ordered In0.75Al0.25As in P-43m, Cu_{In}, chemically ordered alloy; HSE06 hybrid DFT (remark: this method missed its lab check on levels); zero-phonon line energy E_ZPL for capture of a hole by the defect with charge -2: 0.67 eV; Franck–Condon shift for hole capture at charge -2: 0.12 eV; average phonon energy for hole capture in charge state -2: 20 meV; HR factor S, lower limit (h⁺ capture, charge state -2): 5.9; ΔEb (classical, nonradiative hole capture, q = -2): 0.66 eV; luminescence band maximum for radiative capture of a hole by the defect with charge -2: 0.55 eV
amorphous InGaZnO4 of low density (5.24 g/cm³), O atom (bonded to 1 In and 2 Ga at 1.84 to 2.14 Å), defect-free, quenched sample 7; HSE06 on r2SCAN geometries (remark: such values missed their lab check; a learned potential made the glass); ¹⁷O QCC (C_Q): 5.40 MHz
C in Fd-3m, In on C's site, in its lowest form at each charge; DD-r2SCAN; trap level Et − Ev (+/0): 0.87 eV; pressure coefficient of the (+1/0) charge transition level with respect to the valence band edge: 2 meV/GPa; pressure derivative of the (+1/0) level depth below the conduction-band minimum: 4 meV/GPa
a-HfO2 with an OH site density of 6.7 sites/nm², reaction BCl3 → BCl2* + Cl*, surface cell area 1.19 nm², p = 10 Pa; transition-state theory on ωB97M-V//r2SCAN+rVV10 (remark: r2SCAN+rVV10 missed its lab check on sticking probabilities; includes a surface proton's move; one patch of a glass that a learned potential made; other bonds change too); log10 of the forward rate constant from the adsorbed state (s⁻¹) at 250 °C: 11.8
180° domain wall on the (21-30) plane in wurtzite GaN, at +3% biaxial strain transverse to the polar axis, IDB* domain wall, kink-to-kink distance 2½ cells, step carried by the kinks already present; HSE06 on r2SCAN+rVV10 geometries (remark: not checked against measurements); γDW: 295 mJ/m²; Peierls barrier of the domain wall per unit area: 169.2 mJ/m²
gas-phase negative ion formation via e⁻ + ZrHCl3 → ZrCl3⁻ + H; r2SCAN-D4//ωB97X-D3(BJ) (remark: not checked against measurements; a ground state's spin is unsure); thermochemical threshold Eth(0 K): 1.57 eV
zircon (ZrSiO4), P_{Si}, charge +1, atom: Si with 4 O at 1.62 to 1.63 Å, 3.6 Å from the defect; r2SCAN meta-GGA; net Bader charge on Si in the ground state: 3.19 e; Bader charge difference Δq of Si (defective minus pristine crystal): 0.00 e
wurtzite Al0.75Sc0.25N containing 12.5 at.% gadolinium relative to total cations, cell relaxed to zero stress, single Al30Sc12Gd6N48 SQS, all units switched together via the layered hexagonal phase; DFT-LDA (remark: not checked against measurements); energy barrier for polarization reversal: 93.2 meV per formula unit; energy of the polarization-reversed state with respect to the starting state, for a fixed dopant arrangement: 9.7 meV per formula unit
layered hexagonal AlN co-doped with 25 cat% Mg and 12.5 cat% Ta, held flat, in-plane lattice fixed to that of wurtzite (0001) at -2% biaxial strain, one Al30Mg12Ta6N48 special quasirandom structure; DFT (PBEsol) (remark: the same calculation in HSE06 missed its lab check); calculated band-gap energy (counting any defect levels): 0.68 eV
a-SiO2 with an OH site density of 4.1 sites/nm², (2,4-dimethylpentadienyl)(ethylcyclopentadienyl)ruthenium adsorbed on a full inhibitor layer of bis(dimethylamino)dimethylsilane (bound by SiMe2(NMe2)2 + H* → SiC4H12N* + C2H7N; 2.1 per nm²), less one molecule per cell,, cell footprint 1.45 nm²; transition-state theory on optB88-vdW//r2SCAN+rVV10 (remark: not checked against measurements; one patch of a glass that a learned potential made; the reference layer relaxed to a lower form; the slab has a lower form; with estimated vibrations); Ea(molecular desorption, 250 °C) in the Arrhenius rate law: 1.08 eV; log10 of the molecular desorption rate constant in s⁻¹ at 150 °C: 6.0; log10 of the molecular desorption rate constant in s⁻¹ at 250 °C: 8.5; log10 of the molecular desorption rate constant in s⁻¹ at 350 °C: 10.2
clean β-Si3N4(0001) surface, C atom (bonded to 3 H and N; one of 8 alike) of intact adsorbed Hf(NMe2)4, coverage 0.67 × 10¹⁴ cm⁻²; HSE06 ΔSCF on r2SCAN+rVV10 geometries (remark: not checked against measurements; the surface is metastable, as it has a lower form; partly dissociated, with a bond stretched by over 18%); C 1s ΔBE (ref.: C bound to 3 H and 1 N in gaseous Hf[N(CH3)2]4): 0.35 eV
the reaction SiBr2CH3* → CH3* + SiBr2* on Si-terminated C54-TiSi2(111); r2SCAN+rVV10//rev-vdW-DF2 (remark: the same calculation in rev-vdW-DF2 missed its lab check); barrier height from the adsorbed reactant to the transition state: 0.93 eV
ionizing collision of an electron with a free BH2(AsH3) molecule producing BH(AsH3) + H⁺ + 2e; CCSD(T)//ωB97X-D3(BJ) (remark: not checked against measurements; a ground state's spin is unsure; a species has a lower, rearranged form; the neutral has a lower form); thermochemical threshold Eth(0 K): 17.85 eV
ZrN in Fm-3m, vacancy-mediated silver diffusion, substituting for N, as a complex with a vacant N site; optB86b-vdW on r2SCAN geometries (remark: the same calculation in r2SCAN missed its lab check); extrinsic diffusion activation energy (fixed vacancy concentration): 3.25 eV
second intermediate in the aqueous cleavage of the Ge-Si bond of Ge(OSiH3)(SiH3)2-SiH3 (a cluster model of SiGe under its native oxide) by F⁻, 3 further explicit waters, etchant at 1 mol/L, associative path; at this point: with the bond broken and a new group on the center; ωB97M-V/SMD//B3LYP-D4; IAO atomic charge at the Ge centre: 0.86 e; net atomic charge of the leaving Si from IAO population analysis: -0.30 e; Wiberg bond order (WBO) of the new germanium–fluorine bond: 0.49
AlN(0001) fully covered by NH2 and NH3 in a 3:1 ratio, one per top Al site, reaction N-H* + Ru(EtCp)(dmpd) → N-Ru(EtCp)* + Hdmpd (Ru(EtCp)(dmpd) = (2,4-dimethylpentadienyl)(ethylcyclopentadienyl)ruthenium), cell footprint 1.00 nm²; r2SCAN+rVV10 (remark: not checked against measurements; the gaseous product is hardly bound there; the polar slab has an unscreened field); energy change of reaction from isolated reactants to adsorbed products: 1.56 eV
surface dissociation step SiH2F* + * → SiH2* + F* on Co/Si-terminated CoSi(100); RPBE//rev-vdW-DF2; barrier height from the adsorbed reactant to the transition state: 0.57 eV
ordered Hf0.5Zr0.5O2 in Pc, N_{O}, polar orthorhombic phase, alternating Hf/Zr (001) layers, charge state +3, O site coordinated by 2 Zr (2.04–2.16 Å) and 1 Hf (2.13 Å); r2SCAN meta-GGA; net atomic charge from Bader analysis for one O atom 3.8 Å from the center of the defect: -1.34 e; net atomic charge from Bader analysis for one O atom 4.1 Å from the center of the defect: -1.32 e; net atomic charge from Bader analysis for one O atom 5.0 Å from the center of the defect: -1.31 e
amorphous organosilicate dielectric (SiCOH) averaging 0.33 methyl groups per silicon atom (simulated as Si30C10O55H30), reaction Si-CH3 + NH3 → Si-NH2 + CH4 of one molecule with one Si-CH3 bond, a single typical 1.83 Å bond between the attacked Si (bound to 3 O, 1 C) and the leaving C (bound to 3 H, 1 Si, angles to the bond 110°, 111°, 111°); r2SCAN+rVV10 (remark: not checked against measurements; the glass is a bond-switching model); pre-reaction complex (PRC) formation energy from the free gas molecule and the empty glass host: -0.38 eV
otherwise hydrogen-covered Si0.25Ge0.75(001)-(2×1) surface, epitaxially strained to the Si lattice parameter (−3.0%), reaction Si2H6(g) → SiH3* + SiH3* (dissociative adsorption) at the two atoms of one dimer (bare Si and bare Si), cell cross-section 2.36 nm² parallel to the surface; RPBE//r2SCAN+rVV10 (remark: r2SCAN+rVV10 missed its lab check on barriers; one random arrangement of the alloy); Ea (relative to the adsorbed state): 0.55 eV; relative energy of the transition state (zero = separated reactants): 0.84 eV; energy barrier of the reverse step: 2.59 eV; overall barrier height, largest energy difference between any state and a later, higher one: 0.84 eV
(111) face of copper with one antimony atom incorporated substitutionally in its first atomic layer; rev-vdW-DF2 (remark: this method missed its lab check on pure metals); energy change on replacing one copper atom with antimony drawn from gaseous SbH3 less 3/2 H2, the removed atom going to solid copper: -2.42 eV; segregation energy E_seg with respect to the same type of site at a depth of 4.1 Å (negative if this site is favoured): -1.69 eV
gaseous GeMe3I, name: iodotrimethylgermane; ωB97M-V//ωB97X-D3(BJ) (remark: not checked against measurements); ionisation energy (vertical): 8.95 eV; first adiabatic ionization energy: 8.62 eV; adiabatic electron affinity (anion is a weakly bound complex of fragments): 0.19 eV
adsorbate-free Ru (0001) facet, Si atom (in Cl3Si; bonded to 3 Cl, and to 2 Ru of the surface) of reacted SiCl4 (split into Cl3Si (on Ru) and Cl (on Ru)), coverage 0.99 × 10¹⁴ cm⁻²; r2SCAN ΔSCF on r2SCAN+rVV10 geometries (remark: not checked against measurements; other products may be lower); work-function-corrected Si 2p3/2 binding energy shift vs. Si with 4 bonded Cl neighbours in SiCl4 vapour (Φ of the adsorbate-free surface added): -3.77 eV; initial-state contribution to ΔCEBE(Si 2p3/2) w.r.t. Si bonded to 4 Cl in an isolated SiCl4 molecule, with the work function φ of the adsorbate-free slab added: -0.90 eV; final-state (FS) term of the Si 2p3/2 CLS (ref. Si bound to 4 Cl in SiCl4 gas, adsorbate-free surface WF added): -2.87 eV
amorphous In-Zn oxide (In:Zn = 1:1), Zn atom (bonded to 4 O at 1.87 to 2.09 Å), defect-free, quenched sample 3; r2SCAN with semicore states (remark: such values missed their lab check; a learned potential made the glass); ⁶⁷Zn quadrupolar coupling constant C_Q: -25.9 MHz
gaseous CdMe, name: methylcadmium; PBE0-D3(BJ)//ωB97X-D3(BJ) (remark: not checked against measurements); ionisation energy (vertical): 7.10 eV; first adiabatic ionization energy: 7.06 eV; EA_v: 0.77 eV; electron affinity E(optimized neutral) − E(optimized anion): 0.87 eV; vertical detachment energy of the anion: 0.90 eV
clean TiN(100) surface, Si atom (bonded to O and 3 C) of intact adsorbed SiMe3(OEt), coverage 0.86 × 10¹⁴ cm⁻²; r2SCAN ΔSCF on r2SCAN+rVV10 geometries (remark: its lab check passed, but had no case like this; the hole is probably overscreened in this small cell); Si 2p3/2 core-level binding energy relative to EF (calibrated against one experimental peak): 102.92 eV
a-Al2O3 with an OH site density of 7.2 sites/nm², reaction O-H* + Si3H8 → O-SiH2(SiH3)* + SiH4, cell footprint 1.11 nm²; HSE06-D3(BJ)//r2SCAN+rVV10 (remark: r2SCAN+rVV10 missed its lab check on barriers; a higher saddle may lie on the way; one patch of a glass that a learned potential made; other bonds change too; the slab has a lower form); ΔETS (vs. separated reactants): 0.00 eV
O vacancy occupied by two H in amorphous In-Ga-Zn oxide with In:Ga:Zn = 5:1:6, EF = EC, with ½O2 and ½H2 as reference states; HSE06 hybrid DFT (remark: a learned potential made the glass; not checked against measurements); σ of the defect formation energy E^f over all sampled sites for q = +2: 0.53 eV
amorphous Ga-Zn oxide (Ga:Zn = 1:5), O atom (bonded to 5 Zn at 1.92 to 2.31 Å), defect-free, quenched sample 2; r2SCAN meta-GGA (remark: such values missed their lab check; a learned potential made the glass); ¹⁷O QCC (C_Q): -1.63 MHz; quadrupole asymmetry parameter η: 0.78
a-Ta2O5 with an OH site density of 4.7 sites/nm², reaction MoF6 → MoF5* + F* (with one of the surface's O pulled off it and onto the Mo in the product's settled form), cell footprint 1.27 nm²; optB88-vdW//r2SCAN+rVV10 (remark: r2SCAN+rVV10 missed its lab check on barriers; one patch of a glass that a learned potential made; the slab has a lower form); ΔETS (vs. separated reactants): -0.95 eV
orthorhombic GeSe, P_{Ge}; r2SCAN+rVV10; nearest-neighbour P–Se distance, charge state +1: 2.31 Å; P displacement from the ideal lattice site, charge state +1: 0.36 Å; nearest-neighbour P–Se distance, charge state -1: 2.29 Å; P displacement from the ideal lattice site, charge state -1: 0.76 Å
thermally activated ALD of Mo on molybdenum (110) with a MoCl5 half-cycle followed by the AlH3(N(CH3)3) half-cycle, doses: 10 Pa for 2 s then 100 Pa for 10 s, with 5 s purges; a mean-field microkinetic model on rev-vdW-DF2 (worse than guessing on published processes) (remark: this model missed its lab check; some by-products' volatility is assumed; saturation is unsure, as dense layers rebuild the surface; by-products leave only because the model's crowding weakens their binding; the cycles deposit an excess of the co-reactant's metal, off the film's composition, with solid MoC favoured; the co-reactant alone keeps depositing its own metal); net Mo gain per ALD cycle at a substrate temperature of 100 °C: 1.2 atoms/nm²; net Mo gain per ALD cycle at a substrate temperature of 200 °C: 11 atoms/nm²